Computed values

* GdNi2Ga3 (space group P6/mmm): r2SCAN 450 nm reflectance 44 %, 550 nm reflectance 43 %, 633 nm reflectance 52 %, 650 nm reflectance 53 %
* Fe₂RhAl₃ (space group P4/mmm, no. 123): r2SCAN Im ε_inter at ħω = 0.5 eV 83, Im ε_inter at ħω = 0.75 eV 41, Im ε_inter at ħω = 1 eV 35, Im ε_inter at ħω = 1.25 eV 27, Im ε_inter at ħω = 1.5 eV 20, Im ε_inter at ħω = 2 eV 17
* Sr₂InSn (space group P2₁/m, no. 11): r2SCAN ⟨ε2^inter⟩ (800–2500 nm) 8.8
* RbLi₂InCl₆ (space group R3̄, no. 148): r2SCAN+rVV10 computed Eg 4.63 eV
* Sr2GeAsN (space group P21/m): r2SCAN energy above the convex hull 103 meV/atom, cohesive energy 3.91 eV/atom, volumetric mass density 4.74 g/cm3
* Na₂CuHgF₆ (space group P2₁/c, no. 14): r2SCAN+U Bader volume averaged over Na sites 8.3 Å^3, Bader volume averaged over Cu sites 9.5 Å^3, Bader volume averaged over Hg sites 18.8 Å^3, Bader volume averaged over F sites 14.8 Å^3
* CaYSi3 (space group Cmcm): r2SCAN resistivity–mean free path product along the worst axis 24.5 ×10⁻¹⁶ Ω m²
* Ba₂YTiO₆ (space group Fm3̄m, no. 225): r2SCAN average on-site plus induced spin moment μs per O 0.17 Bohr magnetons
* Pb₂OBrF (space group Cmme, no. 67): r2SCAN effective electron mass in the a direction 0.31 m_e, effective mass of electrons along the crystallographic c axis 0.35 m_e, effective electron mass in the b direction 0.46 m_e
* La₂AgIn₃ (space group P3m1, no. 156): r2SCAN solar absorptance of an opaque sample 44 %, daylight transmittance of a 10 nm film 18 %, spectral width of the hyperbolic regime 0.00 eV, ⟨ε2^inter⟩ (800–2500 nm) 29
* NaTbSi₂O₆ (space group P1̄, no. 2): HSE06 (remark: 4f levels left out) computed Eg 6.00 eV
* TiTaSi (space group Fddd, no. 70): r2SCAN computed Eg 0.00 eV